DFT results

## α-cristobalite SiO2(101) with 4.9 single silanols per nm², reaction O-AlMe2* + iPrOH → O-AlMe(OiPr)* + CH4 (co-reactant's ligand exchange; following O-H* + AlMe3 → O-AlMe2* + CH4; the grafted Al is bonded to one O and one OH of the surface), 1.63 nm² cell
RPBE//r2SCAN+rVV10 results
remark: not checked against measurements
binding energy of the reactant to the surface (negative if bound): -0.33 eV
energy of the separated products relative to the separated reactants: -1.06 eV
E(separated products) − E(separated reactants) at the best site found: -1.61 eV
reaction energy ΔE$_r$ before product desorption, referenced to the separated reactants: -0.90 eV
volatile by-product desorption energy: -0.16 eV

## slab of Si(110) whose top-layer atoms are each capped with one F, etch step (*Si)(*SiF)SiF2 + H2O(g) → (*Si)SiF2(OH) + *SiHF (H2O breaking the Si-Si chain bond; once the site has reacted with 1 F2), cell area 1.25 nm²
HSE06-D3(BJ)//r2SCAN+rVV10 with a ωB97M-V cluster correction results
remark: not checked against measurements
adsorption energy ΔE$_{ads}$ of the unreacted species (more negative = more strongly bound): -0.47 eV
reaction energy from separated reactants to product: -0.92 eV